Computed values

Crystal	Space group	Case	Functional	Remark	d_min(I-Pd) [Å]
Pd	Fm-3m	interstitial I, another low site, I next to 7 Pd, 1.79 Å from the nearest ideal Pd site	r²SCAN	run without spin, though r2SCAN would give the crystal moments	2.37